Calculated properties

## manganese(II) fluorosulfate [P$\bar{3}$]
HSE06+D3(BJ) results
hole mass (harmonic mean over directions): 4.154 m_e
largest spin moment on one atom: 4.478 μB

## tetragonal CaTaNO2 [I4/mcm]
GGA-PBEsol results
hole mass (harmonic mean over directions): 0.402 m_e
shear modulus (Hill average): 125.8 GPa
Young's modulus (Hill average): 310.7 GPa
elastic constant C11: 304.4 GPa
elastic constant C12: 124.8 GPa

## PbSb2O6-type calcium metaantimonate [P$\bar{3}$1m]
AM05 results
hole mass (harmonic mean over directions): 3.350 m_e

## LuO$_{4}$Y [Cm]
LDA results
hole mass (harmonic mean over directions): 2.000 m_e

## Ba$_{2}$FO$_{3}$Y [P4/nmm]
GGA-PBEsol results
hole mass (harmonic mean over directions): 1.170 m_e

## BiRhBr6 [C2]
rVV10 results
remark: doubtful
hole mass (harmonic mean over directions): 2.208 m_e

## Cu$_{2}$HfSe$_{3}$ [P2$_{1}$/m]
r²SCAN results
hole mass (harmonic mean over directions): 0.420 m_e
median energy of the optical transitions: 3.695 eV

## Y3ScIn2N6 [Pmmm]
r²SCAN results
hole mass (harmonic mean over directions): 0.371 m_e
shear modulus (Hill average): 113.8 GPa
Young's modulus (Hill average): 281.3 GPa
energy of mixing from YScN2 and YInN2 in the Pmmm structure: 18.78 meV/atom
Poisson's ratio (Hill average): 0.235
longitudinal speed of sound in a polycrystal: 7.164 km/s

## BiGa$_{2}$Ir$_{4}$Nb$_{4}$Sb [I$\bar{4}$]
GGA-PBEsol results
hole mass (harmonic mean over directions): 0.397 m_e
shear modulus (Hill average): 70.22 GPa
Young's modulus (Hill average): 187.1 GPa
highest zone-centre vibration of the computed cell: 253.9 cm⁻¹
energy of mixing from Nb2Ir2GaBi and Nb2Ir2GaSb in the I-42d structure: 1.568 meV/atom
Poisson's ratio (Hill average): 0.332

## PtS$_{6}$SnTi [R3], ultrathin sheet, 3-layer stack
r2SCAN+rVV10 results
hole mass (harmonic mean over directions): 4.088 m_e

## Bi$_{2}$SiSnTe$_{6}$ [P31m]
LDA results
remark: doubtful: the gap is so narrow that the bands may be inverted
hole mass (harmonic mean over directions): 0.216 m_e

## Pd2GeO6 [C2/m], sheet, 2 layers
GGA-PBEsol results
hole mass (harmonic mean over directions): 2.382 m_e

## GeInS$_{3}$ [P$\bar{3}$1m]
LDA results
hole mass (harmonic mean over directions): 1.275 m_e

## tungsten ditelluride [P$\bar{6}$m2], ultrathin sheet, 2-layer stack
r2SCAN+rVV10 results
remark: doubtful
hole mass (harmonic mean over directions): 0.390 m_e

## CaGe$_{3}$O$_{9}$Sn [C2]
r²SCAN results
remark: doubtful
hole mass (harmonic mean over directions): 4.239 m_e

## Zn2Sn2PSb3 [C2]
r²SCAN results
hole mass (harmonic mean over directions): 0.062 m_e

## W5S7Se3 [Cm], sheet, 1 layer
r2SCAN+D3(BJ) results
hole mass (harmonic mean over directions): 0.409 m_e

## tolovkite (IrSbS) [P213]
HSE results
hole mass (harmonic mean over directions): 0.405 m_e

## Ba$_{5}$O$_{2}$Sb$_{2}$ [C2/m]
r²SCAN results
remark: doubtful
hole mass (harmonic mean over directions): 1.466 m_e

## InLa$_{2}$O$_{6}$Sc [P2$_{1}$/c]
LDA results
remark: doubtful
hole mass (harmonic mean over directions): 1.369 m_e

## tetragonal double perovskite AgAuCl$_{6}$Cs$_{2}$
AM05 results
hole mass (harmonic mean over directions): 0.490 m_e

## Ca$_{2}$O$_{6}$SiSn [C2/m]
r²SCAN results
hole mass (harmonic mean over directions): 2.093 m_e
shear modulus (Hill average): 102.2 GPa
Young's modulus (Hill average): 256.5 GPa
Poisson's ratio (Hill average): 0.255
longitudinal speed of sound in a polycrystal: 7.897 km/s
transverse speed of sound in a polycrystal: 4.527 km/s

## GaIn$_{5}$Se$_{5}$Te [Cm]
SCAN results
hole mass (harmonic mean over directions): 0.229 m_e

## aluminum niobate [C2/c]
HLE16 results
remark: doubtful
hole mass (harmonic mean over directions): 1.421 m_e